First-principles data

1. Mo10Si5P in C2, neutral Si vacancy (next to 10 Mo), 32-atom cell: LDA electronic density of states near the Fermi level (within about 0.4 eV) 0.667 states/eV per atom
2. TiCuAl in P-6m2, point defect Cu<sub>Al</sub> (q = 0), calculated in a cell of 36 atoms: SOGGA11 electronic density of states near the Fermi level (within about 0.4 eV) 0.819 states/eV per atom
3. CoMoP2 in P63/mmc: LDA electronic density of states near the Fermi level (within about 0.4 eV) 0.411 states/eV per atom
4. TlTe in C2/c, Pb substituting for Tl, 1 in 16: HSE06 (remark: doubtful) electronic density of states near the Fermi level (within about 0.4 eV) 0.130 states/eV per atom
5. InAl<sub>3</sub>N<sub>3</sub>As in Pm, point defect Se<sub>As</sub>, substitution level 1/4: mTASK electronic density of states near the Fermi level (within about 0.4 eV) 0.084 states/eV per atom
6. copper(I) hexafluoroantimonate in R-3, point defect Sb<sub>Cu</sub> (q = 0), calculated in a cell of 32 atoms: r²SCAN electronic density of states near the Fermi level (within about 0.4 eV) 0.091 states/eV per atom, total spin moment m<sub>s</sub> of the cell 3.568 μ_B, maximum local spin moment 0.736 μ_B
7. HfNb<sub>3</sub>C<sub>4</sub> in Cmmm: HSE06 electronic density of states near the Fermi level (within about 0.4 eV) 0.273 states/eV per atom
8. ordered NbWS<sub>2.5</sub>Te<sub>1.5</sub> in P3m1, point defect Bi<sub>Nb</sub> (site 2 of 2), substitution level 1/6: r²SCAN electronic density of states near the Fermi level (within about 0.4 eV) 0.447 states/eV per atom
9. CsAgCl<sub>3</sub> in I4/mmm, point defect Vac<sub>Cl</sub> (q = 0) (5-fold site), calculated in a cell of 40 atoms: PBEsol electronic density of states near the Fermi level (within about 0.4 eV) 0.226 states/eV per atom
10. La6CO5 in C2/m: HSE12s electronic density of states near the Fermi level (within about 0.4 eV) 0.289 states/eV per atom
11. Sn<sub>3</sub>PtS<sub>5</sub>Te<sub>3</sub> in Cm: optB88-vdW electronic density of states near the Fermi level (within about 0.4 eV) 0.230 states/eV per atom
12. MgTi<sub>4</sub>S<sub>8</sub> in R-3m, point defect Se<sub>S</sub> (4-fold site), 12.5% Se doping: r2SCAN+D3(BJ) electronic density of states near the Fermi level (within about 0.4 eV) 0.479 states/eV per atom
13. UNi<sub>2</sub>Al<sub>3</sub> in Cmmm, point defect Sc<sub>U</sub>, substitution level 1/6: SOGGA11 (remark: doubtful: the cells may be in different spin or electronic states, so their differences needn't come from the stated change) electronic density of states near the Fermi level (within about 0.4 eV) 1.024 states/eV per atom, maximum local spin moment 1.620 μ_B
14. Y<sub>5</sub>HfP<sub>6</sub> in C2/m, point defect S<sub>P</sub> (site 1 of 2), substitution level 1/18: optB88-vdW (remark: doubtful: the average over energy may be far from the value at the Fermi level itself, and can even change the other way) electronic density of states near the Fermi level (within about 0.4 eV) 0.206 states/eV per atom
15. ZrPd6In in P4/mmm: PBEsol (remark: doubtful: the average over energy may be far from the value at the Fermi level itself, and can even change the other way) electronic density of states near the Fermi level (within about 0.4 eV) 0.459 states/eV per atom
16. Y<sub>2</sub>RuPt<sub>3</sub>Ga<sub>4</sub> in P-4m2, point defect Vac<sub>Ga</sub> (q = 0) (site 1 of 3), calculated in a cell of 30 atoms: HSE06 electronic density of states near the Fermi level (within about 0.4 eV) 0.380 states/eV per atom
17. Mn<sub>3</sub>Co<sub>8</sub>Si<sub>5</sub> in Pm-3m, point defect Re<sub>Mn</sub>, substitution level 1/6: r²SCAN electronic density of states near the Fermi level (within about 0.4 eV) 0.229 states/eV per atom, spin polarization near the Fermi level 94.54 %, total spin moment m<sub>s</sub> of the cell 34 μ_B, maximum local spin moment 3.385 μ_B
18. Rh<sub>5</sub>Sn<sub>7</sub> in I4mm, point defect Vac<sub>Rh</sub> (q = 0) (10-fold site), calculated in a cell of 36 atoms: r²SCAN electronic density of states near the Fermi level (within about 0.4 eV) 0.395 states/eV per atom
19. barium disilicide in Cmmm: LDA electronic density of states near the Fermi level (within about 0.4 eV) 0.535 states/eV per atom
20. La<sub>2</sub>Zn<sub>4</sub>Al<sub>3</sub>Si in P-4m2, point defect Si<sub>Zn</sub> (q = 0) (site 2 of 3), calculated in a cell of 40 atoms: r²SCAN electronic density of states near the Fermi level (within about 0.4 eV) 0.259 states/eV per atom
21. YRh<sub>2</sub>GaSi in P4/nmm, point defect Hf<sub>Y</sub>, substitution level 1/8: rev-vdW-DF2 electronic density of states near the Fermi level (within about 0.4 eV) 0.466 states/eV per atom
22. MoSi2-type Ti<sub>2</sub>Pd in I4/mmm, point defect Mg<sub>Pd</sub>, substitution level 1/9: PBEsol electronic density of states near the Fermi level (within about 0.4 eV) 0.804 states/eV per atom
23. HfFePd<sub>6</sub> in P4/mmm, point defect Fe<sub>Pd</sub> (q = 0) (next to 4 Hf and 8 Pd), calculated in a cell of 32 atoms: r²SCAN electronic density of states near the Fermi level (within about 0.4 eV) 0.450 states/eV per atom, spin polarization near the Fermi level -44.57 %, total spin moment m<sub>s</sub> of the cell 21.48 μ_B, maximum local spin moment 3.670 μ_B
24. TiCr2Mn in F-43m: AM05 electronic density of states near the Fermi level (within about 0.4 eV) 0.749 states/eV per atom